Calculated properties

## the reaction Si3H8* → SiH3SiHSiH3* + H* on Si-terminated tetragonal WSi2(112) precovered with 4.8 CH3 per nm², 1.24 nm² cell
optB88-vdW//rev-vdW-DF2 results
remark: not checked against measurements; the layer rearranges into a higher form than its reference, and a lower one may exist
reaction energy (each species adsorbed separately): 0.09 eV

## a-InZnO (In:Zn = 5:1), O atom (bonded to 4 In at 2.10 to 2.55 Å), defect-free, melt-quenched sample 3
HSE06 on r²SCAN geometries results
remark: such values missed their lab check; a learned potential made the glass
quadrupole coupling C_Q of ¹⁷O: 3.13 MHz

## amorphous SiO2 with 4.1 OH/nm², band of the rock of CH3 bonded to O (mixed with the O-C stretch of CH3 bonded to O; 5 modes per cell) at the reacting site after the step O-H* + O-Hf(OMe)3* → (O)2Hf(OMe)2* + MeOH (earlier: Hf(OMe)4 monomer binds at O-H and loses OMe as MeOH), 1.5 nm² supercell
r²SCAN+rVV10 results
remark: such values missed their lab check in r2SCAN+rVV10; one small patch, and a learned potential made the glass; the product may have lower forms
harmonic wavenumber (intensity-weighted mean): 1183 cm-1
harmonic wavenumber with D in place of H: 995 cm-1

## H-terminated Ge(100)-(2×1) (one H per dimer atom), etch step (*Ge)GeF3 + HF(g) + NH3(g) → *GeH + GeF4(g) + NH3(g) (HF breaking the last Ge-Ge back bond, with NH3 as the proton's relay; once the site has reacted with 2 HF), 1.28 nm² supercell
RPBE//r²SCAN+rVV10 results
remark: not checked against measurements
co-adsorption energy of both molecules before reaction (negative if bound): -0.29 eV

## the reaction Rh(acac)3* → Rh(CH3C(O)CHC(CH2)O)(acac)2* + H* on Rh(211) precovered with 11.2 B per nm², 1.78 nm² cell, acac: acetylacetonate
rev-vdW-DF2 results
remark: this method missed its lab check on clean surfaces' barriers
energy of the transition state relative to the gas-phase reactant: -1.84 eV
energy of the transition state less that on the clean surface, both relative to the gas: 0.57 eV

## Hf(NEtMe)4 adsorbed on bare rutile SnO2(110), adsorbed as the whole molecule, 0.58 per square nanometre
rev-vdW-DF2//r²SCAN+rVV10 results
remark: not checked against measurements; partly dissociated, with a bond stretched by over 18%; depends on the slab's thickness; at best metastable, as a reacted form is lower in r2SCAN+rVV10
adsorption energy (negative if bound): -3.29 eV

## six-coordinate site of α-AlF3(01-12), reaction Al* + 3 F* + Hacac(g) → Al vacancy + AlF2(acac)(g) + HF(g) at a top Al atom (originally bonded to 6 F), surface unit cell of 1.92 nm²
r²SCAN+rVV10 results
remark: this method missed its lab check on which materials etch
overall reaction energy per atom removed: 4.56 eV

## N2H4* → NH2NH* + H* step on ruthenium(0001) carrying 1.3 preadsorbed 1,3-cyclohexadiene (chd) molecules per nm², 1.59 nm² cell, chd: 1,3-cyclohexadiene
optB88-vdW//rev-vdW-DF2 results
remark: not checked against measurements; the search may have missed a lower arrangement of the layer
reaction energy (each species adsorbed separately): -0.77 eV

## α-alumina, complex formed by a C substitutional on Al and a Zn substitutional on Al, charge +2, spin 1, about C1 symmetry, nucleus: Zn with 5 O at 1.92 to 2.12 Å, part of the defect, 1.96 Å from the atom with the most spin
hybrid DFT (HSE06) results
remark: the isotropic part lacks core polarization
principal ⁶⁷Zn hyperfine value (smallest in size): -5.31 MHz
principal ⁶⁷Zn hyperfine value (middle in size): -9.91 MHz
principal ⁶⁷Zn hyperfine value (largest in size): -11.0 MHz

## β-ZrF4(100) with one extra ZrF4 unit, reaction Zr* + 4 F* + 2 Hdmae(g) → ZrF2(dmae)2(g) + 2 HF(g) (dmae = 2-dimethylaminoethoxide) at the added Zr atom (originally bonded to 6 F), surface unit cell of 1.54 nm²
r²SCAN+rVV10 results
remark: this method missed its lab check on which materials etch
overall reaction energy per atom removed: 1.74 eV

## gaseous Si(OMe)3(dmae), name: (2-dimethylaminoethoxy)trimethoxysilane
ωB97X-D3(BJ) results
Si-O distance (center to ligand): 1.632 Å
Si-N distance: 3.059 Å
smallest N-Si-O angle: 70 degrees
largest N-Si-O angle: 172 degrees
smallest O-Si-O angle: 104 degrees
largest O-Si-O angle: 117 degrees

## SiCl4 on CH3-covered, Si-terminated TaSi2(10-12) (CH3 coverage 6.5 nm⁻²), 1.53 nm² surface supercell
optB88-vdW//rev-vdW-DF2 results
remark: the same calculation in rev-vdW-DF2 missed its lab check on clean surfaces; the surface itself rearranges
adsorption energy (negative if bound): -0.50 eV
change in adsorption energy from the clean surface (positive if weaker): 0.03 eV

## F/NiSi(010) (coverage 28.3 atoms nm⁻², clean starting surface, Pnma cell with b shortest), surface unit cell of 1.13 nm²
r²SCAN+rVV10 results
remark: a rebuilt layer, which a real surface needn't reach; the starting surface has a lower form
mean Bader charge before the modification (surface Ni bonded to 2 F of the added atoms): -0.41 e
mean Bader charge after the modification (surface Ni bonded to 2 F of the added atoms): -0.06 e
mean length of the intact back bonds to Si before the modification (surface Ni bonded to 2 F of the added atoms): 2.277 Å
mean length of the intact back bonds to Si after the modification (surface Ni bonded to 2 F of the added atoms): 2.331 Å

## a shorted capacitor of wurtzite Al0.67Sc0.33N (0001) between Pd(001) electrodes, 8 cation planes thick, ordered alloy with zigzag chains of the rarer cation, fcc Pd strained to fit the film, abrupt single-domain model
LDA on r²SCAN+rVV10 geometries results
remark: the same calculation in r2SCAN+rVV10 missed its lab check; the electrode is strained by up to 6.7%; an electrode reconstructed; includes any change in the interface's bonding
change in the electron barrier on polarization switching (pointing away from the electrode minus toward it): 0.51 eV

## interstitial O near the interface of Al2O3 on cation-terminated In0.5Ga0.5As(001), 0.7 Å into the In0.5Ga0.5As from interface 2, the lower cation-terminated (001) face of In0.5Ga0.5As against Al2O3, bonded to 1 Al + 1 Ga + 1 In at charge 0, bonded to 1 Al + 1 Ga at charge -2
DFT (r2SCAN) results
remark: one site in one model; one charge is only metastable; the defect moves or rebonds away from this site; not converged with the cell's size; the same calculation in HSE06 missed its lab check
transition level above valence band of In0.5Ga0.5As (0/-2): 0.49 eV

## amorphous oxide with a metal composition of In:Ga:Zn = 3:2:1, Ga atom (neighbours O at 1.80, 1.88 and 2.01 Å; H at 1.57 Å; nearest metal In at 3.18 Å; 1.57 Å from the defect) at an O vacancy holding one H (charge -1; as H on metal; the missing O was bonded to 1 In, 1 Ga and 2 Zn; nearest metals Ga at 1.8 Å, Zn at 2.1 Å, In at 2.4 Å, Zn at 2.7 Å and Ga at 3.2 Å)
DFT (r2SCAN) results
remark: such values missed their lab check; a learned potential made the glass; it may ionize in a larger cell; metals trap two of the electrons, and in HSE06 such forms are almost never as stable as charge +1; the sign means little, as η is near 1
quadrupole coupling C_Q of ⁷¹Ga: -26.4 MHz
field-gradient asymmetry η: 0.92

## a-La2O3/a-SiO2 interface with a nearby oxygen vacancy, depth 2.4 Å in a-La2O3 from interface 1, site with 3 La bonds, Fermi level at the a-La2O3 valence-band maximum, referenced to O2 molecules
HISS results
remark: one site in one model; not converged with the cell's size; a broken-symmetry spin state; not checked against measurements
formation energy (charge -2): 15.94 eV

## ScAl in Pm-3m, Au migration by the vacancy mechanism, on Al's site, paired with a vacancy of Al
optB86b-vdW on r²SCAN geometries results
remark: not checked against measurements
solute-vacancy binding energy (positive if they attract): 0.17 eV

## water-induced Si–Ge bond scission in aqueous Si(OH)2F-GeH3 (a molecular model of SiGe), pure water, 3 explicit water molecules added, via the associative pathway
ωB97M-V/SMD//B3LYP-D4 results
remark: this method missed its lab check; the change with temperature is unreliable; ωB97M-V's barriers for Ge and SiGe are far above those from measured etch rates
Gibbs energy barrier at 80 °C (largest rise from the reactants or any minimum reached first): 80.6 kJ/mol
log10 of the Eyring rate per bond in s⁻¹ (80 °C, in pure water): 0.9
Gibbs energy barrier at 160 °C (largest rise from the reactants or any minimum reached first): 94.9 kJ/mol
log10 of the Eyring rate per bond in s⁻¹ (160 °C, in pure water): 1.5

## HfO2 on SiO2/Si(001), O atom (bonded to 3 Hf at 1.97 to 2.08 Å; 3.0 Å from the defect's centre; 0.6 Å into the amorphous HfO2 from the SiO2/HfO2 interface nearest the channel's upper face) at an O vacancy (charge +2; 1.6 Å into the amorphous HfO2 from the SiO2/HfO2 interface nearest the channel's upper face) in a stack
r²SCAN ΔSCF on HSE06 geometries results
remark: atoms' shifts narrowly missed their lab check; one small model of the interface; includes a wider rearrangement of the stack; atoms move off their sites; the defect has rebonded away from its first site; a final state kept from drawing electrons into an empty level; without the defect, a final state kept from drawing electrons into an empty level; not converged with the cell's size
core-level O 1s binding-energy shift (relative to the same atom without the defect): 0.00 eV

## Ga dangling bond back-bonded to three N atoms near the interface of SiO2 on the polar faces of GaN, 0.7 Å into the GaN from interface 1, the Ga face, (0001), of GaN against SiO2, total charge 0, reaction: among the atoms of Ga-H + H′2, a step that breaks Ga-O, Ga-H and H-H and forms Ga-H and H-H
DFT (r2SCAN) results
remark: one path at one site in one model; a more direct path may be much lower; the products have a lower arrangement; not checked against measurements
reverse barrier: 0.24 eV

## adsorbate-free monoclinic HfO2(001) surface, ordered monolayer of the carboxylic acid C13H10O2 (R-COOH → RCOO* + H*, R = biphenyl-4-yl, H* on a surface anion), packing density 3.79 molecules/nm², 2 per supercell
optB88-vdW on rev-vdW-DF2 geometries results
remark: this kind of calculation missed its lab check; such changes were mostly too negative; the surface may rebuild to a lower form; includes a rearrangement of the surface
change in work function on coating (the step in the vacuum level, with no band bending): -2.46 eV

## nickel in #225, step along [011] on the (100) surface, obtained from the unreconstructed stepped (5 -1 1) surface with single-layer steps and 6.1 Å terraces
LDA on rescaled PBEsol geometries results
remark: such dipoles came out smaller than the few measured ones
step dipole moment per period (positive if it lowers the work function): 0.069 D

## the reaction AlCl3* → AlCl2* + Cl* on Al-terminated Al3Ti(110) precovered with 17.1 Al per nm², 1.4 nm² cell
RPBE//rev-vdW-DF2 results
energy of the transition state relative to the gas-phase reactant: -0.37 eV
energy of the transition state less that on the clean surface, both relative to the gas: 0.60 eV

## a-InGaO (In:Ga = 1:2), O atom (neighbours Ga at 1.86 Å (which has 4 O), In at 2.02 Å (4 O), In at 2.34 Å (5 O); 1.7 Å from the defect) at an O vacancy (charge +2; the missing O was bonded to 2 In and 1 Ga; nearest metals In at 1.6 Å, Ga at 2.6 Å, In at 2.6 Å, Ga at 3.1 Å and Ga at 3.6 Å)
HSE06 ΔSCF on r²SCAN geometries results
remark: not checked against measurements; a learned potential made the glass; includes a lasting rearrangement of the glass; without the cell's charged background, about 0.2 eV higher per unit of positive charge
core-level O 1s binding-energy shift (relative to its element's mean in the defect-free film): 0.21 eV

## amorphous In-Ga oxide (In:Ga = 1:5), O atom (bonded to 2 Ga; 2.83 Å from the defect) at an O vacancy holding one H (charge +1; as H on metal; the missing O was bonded to 1 In and 2 Ga; nearest metals Ga at 1.6 Å, Ga at 2.0 Å, In at 2.5 Å, Ga at 3.3 Å and Ga at 3.6 Å)
DFT (r2SCAN) results
remark: not checked against measurements; a learned potential made the glass; without the cell's charged background, about 0.2 eV higher per unit of positive charge; with the core hole its sign may differ
initial-state O 1s binding-energy shift (relative to its element's mean in the defect-free film): -1.03 eV
initial-state O 1s binding-energy shift (relative to the same atom without the defect): 0.27 eV

## cuprous oxide in #224, Pd at an interstitial site
r²SCAN with HSE06 band edges results
remark: a lower state may be missing; spin-orbit coupling matters here, and is left out; less sure for a partly filled d or f shell
transition level above valence band (0/-1): 1.30 eV
transition level below conduction band (0/-1): 0.73 eV

## single interstitial Sn atom in a-HfO2, defect charge +3, EF at mid-gap, mean over cells (lowest-energy site in each)
DD-PBE0 on r²SCAN geometries results
remark: not checked against measurements; a learned potential made the glass; the glass settled further in some cells
solution energy (against a free Sn atom): -1.19 eV

## low-density a-InGaZnO4 (ρ = 5.24 g/cm³), metal atom (of those within 4 Å) whose 1s level changes most at an O vacancy (charge +2)
HSE06 ΔSCF on r²SCAN geometries results
remark: not checked against measurements; a learned potential made the glass; without the cell's charged background, about 0.2 eV higher per unit of positive charge; some sites include a lasting rearrangement of the glass
core-level Ga 2p binding-energy shift (relative to its element's mean in the defect-free film, mean over 8 sites where that is Ga): 0.55 eV
core-level Ga 2p binding-energy shift (relative to its element's mean in the defect-free film, lowest of 8 sites where that is Ga): -0.59 eV
core-level Ga 2p binding-energy shift (relative to its element's mean in the defect-free film, highest of 8 sites where that is Ga): 1.79 eV

## monoclinic (P21/c) Hf0.5Zr0.5O2 with Mg on 6.25% of the cation sites and Nb on 12.5% of the cation sites, stress-free, one quasi-random Hf13Zr13Nb4Mg2O64 cell
DFT (LDA) results
remark: not checked against measurements
shortest edge of the pseudocubic cell: 5.037 Å
middle edge of the pseudocubic cell: 5.136 Å
longest edge of the pseudocubic cell: 5.206 Å

## bare Si(001)-2×1, band of the wag of BH2 bonded to Si and Sn (one mode per cell) at the reacting site after the step BH3(g) → BH2* + H* (at the two atoms of one dimer (bare Si and bare Sn)), 2.4 nm² supercell
r²SCAN+rVV10 results
remark: not checked against measurements; the product may have lower forms
infrared intensity (per cell, field normal to the surface): 0.0 km/mol

## reaction TaBr5(gas) + 5 N2H4(gas) ⟶ TaN(solid) + 2 N2(gas) + 5 HBr(gas) + 5 NH3(gas)
RPBE//rev-vdW-DF2 results
remark: this method missed its lab check, putting depositions too far uphill
electronic reaction energy: -4.30 eV
reaction free energy with each gas at 1 bar (200 °C): -9.08 eV
reaction free energy with each gas at 1 bar (300 °C): -9.89 eV
reaction free energy with each gas at 1 bar (400 °C): -10.69 eV